DFT results

When AgAuPdY in I-4m2 is calculated with HSE06, the calculated bandgap is 0.00 eV.
We ran HSE06 on Al5As4GaP2 in C2 and found that its calculated bandgap is 0.00 eV.
We ran sX-LDA on a FrLuS2(11-20) slab in R-3m (d_slab = 7.9 Å) and found that its calculated bandgap is 2.59 eV.
When KMnCl3 in P21/m is calculated with EV93 (remark: not the ground state), the calculated bandgap is 2.35 eV.